DFT results

When a Ga atom (neighbours O at 1.80, 1.83, 1.89 and 1.93 Å; nearest metal Ga at 3.06 Å; 4.47 Å from the defect) at interstitial H (charge 0; as H on metal; nearest metals Ga at 2.2 Å, In at 2.8 Å, Ga at 2.8 Å, Ga at 3.0 Å and Ga at 3.1 Å) in amorphous indium-gallium oxide (1:5 In:Ga) is calculated with r²SCAN (remark: a learned potential made the glass; the structure isn't a minimum in HSE06; this form is never the stable one in HSE06), the s-projected atomic spin population (PAW sphere) is 0.001 electrons, the atomic p spin population (PAW sphere) is 0.003 electrons and the atomic d spin population ρd within the PAW radius is 0.001 electrons.
We ran LAK on r2SCAN geometries on an In atom (neighbours O at 2.04, 2.07, 2.15 and 2.16 Å; nearest metal Ga at 3.10 Å; 2.19 Å from the defect) at an O vacancy (charge +1; the missing O was bonded to 2 In and 1 Ga; nearest metals In at 2.0 Å, In at 2.2 Å, Ga at 2.8 Å, Zn at 3.8 Å and Zn at 4.0 Å) in InGaZnO₄ in a low-density amorphous state at 5.53 g/cm³ (remark: a learned potential made the glass; this form is never the stable one in HSE06) and found that its s-projected atomic spin population (PAW sphere) is 0.021 electrons, its atomic p spin population (PAW sphere) is 0.026 electrons and its atomic d spin population ρd within the PAW radius is 0.012 electrons.
We ran LAK on r2SCAN geometries on a Ga atom (neighbours O at 1.81, 1.81 and 1.83 Å; nearest metal Ga at 3.04 Å; 1.98 Å from the defect) with the most spin in its sphere at an O vacancy (charge +1; the missing O was bonded to 2 In and 1 Ga; nearest metals Ga at 2.0 Å, In at 2.1 Å, In at 2.2 Å, Ga at 3.7 Å and In at 3.7 Å) in amorphous indium-gallium oxide (1:1 In:Ga) (remark: a learned potential made the glass; this form is never the stable one in HSE06) and found that its s-projected atomic spin population (PAW sphere) is 0.037 electrons, its atomic p spin population (PAW sphere) is 0.050 electrons and its atomic d spin population ρd within the PAW radius is 0.010 electrons.
We ran r²SCAN on an O atom (neighbours Zn at 2.05 Å (which has 4 O), In at 2.09 Å (5 O), In at 2.19 Å (4 O); 2.15 Å from the defect) at an O vacancy (charge +1; the missing O was bonded to 4 In; nearest metals In at 1.7 Å, In at 2.2 Å, In at 2.3 Å, In at 2.4 Å and Zn at 3.7 Å) in amorphous In-Ga-Zn-O (In:Ga:Zn = 5:1:6) (remark: a learned potential made the glass; it may ionize in a larger cell; this form is never the stable one in HSE06) and found that its s-projected atomic spin population (PAW sphere) is 0.009 electrons and its atomic p spin population (PAW sphere) is 0.047 electrons.
We ran LAK on r2SCAN geometries on an H atom (neighbours Zn at 1.80 Å (which has 4 O), Zn at 1.90 Å (4 O), In at 2.02 Å (5 O); nearest O at 2.21 and 2.33 Å) with the most spin in its sphere at interstitial H (charge 0; as H on metal; nearest metals Zn at 1.8 Å, Zn at 1.9 Å, In at 2.0 Å, Zn at 2.4 Å and Ga at 3.2 Å) in amorphous In-Ga-Zn-O (In:Ga:Zn = 2:1:1) (remark: a learned potential made the glass; this form is never the stable one in HSE06) and found that its s-projected atomic spin population (PAW sphere) is 0.191 electrons.
We ran HSE06 on r2SCAN geometries on a Ga atom (neighbours O at 1.82, 1.84, 1.84 and 1.88 Å; nearest metal Zn at 3.01 Å; 4.8 Å from the defect) at an O vacancy (charge +1; the missing O was bonded to 2 Ga and 1 Zn; nearest metals Ga at 1.8 Å, Zn at 2.2 Å, Ga at 2.9 Å, Zn at 2.9 Å and Ga at 3.2 Å) in amorphous gallium-zinc oxide (1:1 Ga:Zn) (remark: a learned potential made the glass; this form is never the stable one in HSE06) and found that its s-projected atomic spin population (PAW sphere) is 0.002 electrons, its atomic p spin population (PAW sphere) is 0.003 electrons and its atomic d spin population ρd within the PAW radius is 0.001 electrons.
We ran LAK on r2SCAN geometries on an O atom (neighbours Ga at 1.82 Å (which has 3 O), Zn at 1.95 Å (5 O), Zn at 1.96 Å (4 O); 3.78 Å from the defect) at interstitial H (charge 0; as a hydroxyl; nearest metals Ga at 2.4 Å, Zn at 2.5 Å, Ga at 2.6 Å, Zn at 2.7 Å and Zn at 2.8 Å) in amorphous gallium-zinc oxide (1:2 Ga:Zn) (remark: a learned potential made the glass; this form is never the stable one in HSE06) and found that its s-projected atomic spin population (PAW sphere) is 0.008 electrons and its atomic p spin population (PAW sphere) is 0.071 electrons.
We ran HSE06 on r2SCAN geometries on an In atom (neighbours O at 2.08, 2.11, 2.12, 2.16 and 2.17 Å; nearest metal Ga at 3.16 Å; 4.88 Å from the defect) at an O vacancy holding one H (charge 0; as H on metal; the missing O was bonded to 1 In and 2 Zn; nearest metals Zn at 1.8 Å, Zn at 1.8 Å, In at 2.6 Å, Ga at 3.3 Å and Ga at 3.7 Å) in amorphous In-Ga-Zn-O (In:Ga:Zn = 1:2:1) (remark: a learned potential made the glass; this form is never the stable one in HSE06) and found that its s-projected atomic spin population (PAW sphere) is 0.002 electrons, its atomic p spin population (PAW sphere) is 0.002 electrons and its atomic d spin population ρd within the PAW radius is 0.001 electrons.
When a Ga atom (neighbours O at 1.79, 1.84 and 1.85 Å; nearest metal Zn at 2.94 Å; 1.78 Å from the defect) with the most spin in its sphere at an O vacancy (charge +1; the missing O was bonded to 1 Ga and 2 Zn; nearest metals Ga at 1.8 Å, Zn at 1.9 Å, Zn at 2.0 Å, Zn at 3.2 Å and Ga at 3.2 Å) in amorphous gallium-zinc oxide (1:5 Ga:Zn) is calculated with HSE06 on r2SCAN geometries (remark: a learned potential made the glass; this form is never the stable one in HSE06), the s-projected atomic spin population (PAW sphere) is 0.031 electrons, the atomic p spin population (PAW sphere) is 0.058 electrons and the atomic d spin population ρd within the PAW radius is 0.016 electrons.
When an In atom (neighbours O at 2.03, 2.06, 2.10 and 2.14 Å; nearest metal Ga at 3.41 Å; 4.33 Å from the defect) at an O vacancy (charge +1; the missing O was bonded to 4 In; nearest metals In at 1.8 Å, In at 2.1 Å, In at 2.2 Å, In at 2.6 Å and In at 3.6 Å) in amorphous In-Ga-Zn-O (In:Ga:Zn = 4:1:1) is calculated with LAK on r2SCAN geometries (remark: a learned potential made the glass; this form is never the stable one in HSE06), the s-projected atomic spin population (PAW sphere) is 0.002 electrons, the atomic p spin population (PAW sphere) is 0.001 electrons and the atomic d spin population ρd within the PAW radius is 0.000 electrons.
When an O atom (neighbours Zn at 1.92 Å (which has 3 O), Zn at 1.95 Å (4 O), Zn at 1.97 Å (4 O), Zn at 2.11 Å (4 O); 3.3 Å from the defect) at an O vacancy holding one H (charge 0; as H on metal; the missing O was bonded to 2 In and 1 Zn; nearest metals In at 2.3 Å, Zn at 2.5 Å, Zn at 2.6 Å, In at 2.7 Å and In at 2.8 Å) in amorphous indium-zinc oxide (1:5 In:Zn) is calculated with HSE06 on r2SCAN geometries (remark: a learned potential made the glass; the structure isn't a minimum in HSE06; this form is never the stable one in HSE06), the s-projected atomic spin population (PAW sphere) is 0.003 electrons and the atomic p spin population (PAW sphere) is 0.045 electrons.
When a Ga atom (neighbours O at 1.85, 1.88, 1.90 and 1.96 Å; nearest metal Ga at 2.99 Å; 3.76 Å from the defect) at an O vacancy (charge +1; the missing O was bonded to 3 Ga; nearest metals Ga at 1.7 Å, Ga at 1.7 Å, Ga at 1.8 Å, Ga at 3.7 Å and Ga at 3.7 Å) in Ga₂O₃ with an amorphous structure is calculated with HSE06 on r2SCAN geometries (remark: a learned potential made the glass; this form is never the stable one in HSE06), the s-projected atomic spin population (PAW sphere) is 0.005 electrons, the atomic p spin population (PAW sphere) is 0.005 electrons and the atomic d spin population ρd within the PAW radius is 0.001 electrons.